Simulation summary

MnSi (P63/mmc) by SCAN -> computed Eg 0.0 eV; vs observed: MnSi (P213): band gap = 0 eV (a metal, no gap)